Calculated properties

Task: estimate the r2SCAN+U result for the calcium vanadium oxide Ca<sub>3</sub>VO<sub>4</sub> (No. 139).
Answer: incompressibility 130 GPa